Compound & Symmetry & lab value & Functional & Result \\
\hline
CoSnF6 & R-3 & - & r2SCAN+U & in-plane (ab) electron effective mass 0.63 m0; electron effective mass along c 0.58 m0 \\
BaInTaO5 & C2/c & - & r²SCAN & b-axis electron effective mass 0.40 m0; effective mass of electrons at an angle of 14° to [101] 0.46 m0; effective mass of electrons at an angle of 10° to [10$\bar{1}$] 0.71 m0 \\
monoclinic LiMnNpS$_4$ & C2/c & - & r²SCAN & electron effective mass in a direction tilted 16 degrees from the c axis 0.37 m0; CB effective mass m$_e$* at 16° from the a* direction 1.4 m0; b-axis electron effective mass 2.5 m0 \\
tetragonal NaGdMo$_2$O$_8$ & I$\bar{4}$ & - & r²SCAN & in-plane (ab) electron effective mass 1.6 m0; electron effective mass along c 40 m0 \\
rhombohedral VS$_2$ & R3m & - & r2SCAN+rVV10 & in-plane (ab) electron effective mass 1.2 m0 \\
BaPdCl4 & Pbcn & - & r2SCAN+rVV10 & m$_e$*[100] 0.90 m0; b-axis electron effective mass 1.4 m0; electron effective mass along c 3.6 m0 \\
orthorhombic K$_8$Bi$_2$Se & Immm & - & r2SCAN+rVV10 & m$_e$*[100] 0.15 m0; b-axis electron effective mass 0.16 m0; electron effective mass along c 0.18 m0 \\
hexagonal InS & P6$_3$/mmc & InS (orthorhombic, Pnnm): electron mass = 0.4 m_e & r2SCAN+rVV10 & in-plane (ab) electron effective mass 0.21 m0; electron effective mass along c 0.16 m0 \\
rhombohedral Tl$_2$HfTe$_3$O$_{12}$ & R$\bar{3}$m & - & r²SCAN & in-plane (ab) electron effective mass 0.55 m0; electron effective mass along c 0.48 m0 \\
tetragonal Sr$_2$ZnO$_2$BrCl & I4mm & - & r²SCAN & in-plane (ab) electron effective mass 0.33 m0; electron effective mass along c 0.70 m0 \\
monoclinic Rb$_2$Cd$_2$PoO$_6$ & C2/m & - & r²SCAN & b-axis electron effective mass 0.45 m0; CB effective mass m$_e$* at 7° from the a* direction 0.47 m0; electron effective mass in a direction tilted 7 degrees from the c axis 0.64 m0 \\
Rb3Tl2PuO6 & C2/m & - & r²SCAN & electron mass 4° off the a-axis 3.1 m0; electron m* at 4° relative to the a–b plane normal 9.5 m0 \\
rhombohedral HfTa(PO$_4$)$_3$ & R3c & - & r²SCAN & in-plane (ab) electron effective mass 3.4 m0; electron effective mass along c 2.9 m0 \\
delafossite SmCuO$_2$ & - & - & r²SCAN & in-plane (ab) electron effective mass 0.62 m0; electron effective mass along c 0.73 m0 \\
rhombohedral YbOCl & R$\bar{3}$m & - & r2SCAN+rVV10 & in-plane (ab) electron effective mass 41 m0; electron effective mass along c 50 m0 \\
monoclinic Tl$_3$Er$_2$YS$_6$ & C2/m & - & r2SCAN+rVV10 & effective mass of electrons along the ab-plane normal 0.68 m0; b-axis electron effective mass 1.1 m0; m$_e$*[100] 1.1 m0 \\
monoclinic NaV(HPO$_4$)$_2$ & C2/c & - & r2SCAN+U & electron mass 19° off the a-axis 49 m0 \\
h-MgO & - & - & r²SCAN & in-plane (ab) electron effective mass 0.37 m0; electron effective mass along c 0.42 m0 \\
α1-Cr$_2$P$_2$O$_7$ & - & - & r2SCAN+U & b-axis electron effective mass 12 m0 \\
orthorhombic LaY$_2$TaO$_7$ & Cmcm & - & r²SCAN & electron effective mass along c 0.84 m0; b-axis electron effective mass 2.3 m0; m$_e$*[100] 4.2 m0 \\
tetragonal NaBeAsO$_4$ & I$\bar{4}$ & - & r²SCAN & in-plane (ab) electron effective mass 0.55 m0; electron effective mass along c 0.50 m0 \\
monoclinic RbCaZnBr$_5$ & C2/c & - & r2SCAN+rVV10 & b-axis electron effective mass 0.40 m0; electron effective mass along [101] 0.40 m0; effective mass of electrons at an angle of 3° to [10$\bar{1}$] 0.46 m0 \\
monoclinic Na$_2$ZnGeO$_4$ & Pc & - & r²SCAN & b-axis electron effective mass 0.37 m0; m$_e$*[100] 0.39 m0; effective mass of electrons along the ab-plane normal 0.40 m0 \\
Cl8 Cs1 U1 Zn2 & R-3 & - & r2SCAN+U & in-plane (ab) electron effective mass 1.7 m0; electron effective mass along c 23 m0 \\
monoclinic Tl$_2$CrS$_3$ & C2/c & - & r2SCAN+rVV10 & electron effective mass in a direction tilted 4 degrees from the c axis 0.84 m0; b-axis electron effective mass 3.1 m0; CB effective mass m$_e$* at 4° from the a* direction 6.7 m0 \\
rhombohedral SrHfO$_3$ & R$\bar{3}$ & - & r²SCAN & in-plane (ab) electron effective mass 0.48 m0; electron effective mass along c 0.45 m0 \\
orthorhombic Cr$_2$NiB$_2$ & Immm & - & r²SCAN & m$_e$*[100] 1.4 m0; electron effective mass along c 2.5 m0; b-axis electron effective mass 3.9 m0 \\
triclinic SrCuW$_2$O$_8$ & P$\bar{1}$ & - & r²SCAN & effective mass of electrons at an angle of 11° to the crystallographic b axis 3.1 m0; electron mass 11° off the a-axis 9.1 m0 \\
BaSrZnP2 & Cmc21 & - & r2SCAN+rVV10 & m$_e$*[100] 0.17 m0; electron effective mass along c 0.71 m0; b-axis electron effective mass 1.1 m0 \\
defect chalcopyrite MgGa$_2$Se$_4$ & - & - & r2SCAN+rVV10 & in-plane (ab) electron effective mass 0.21 m0; electron effective mass along c 0.26 m0 \\
Ag2UV2Se6 & C2/m & - & r²SCAN & b-axis electron effective mass 0.97 m0; electron mass 2° off the a-axis 4.1 m0; electron m* at 2° relative to the a–b plane normal 7.7 m0 \\
rhombohedral HfSnO$_3$ & R$\bar{3}$ & - & r2SCAN+rVV10 & in-plane (ab) electron effective mass 0.92 m0; electron effective mass along c 2.2 m0 \\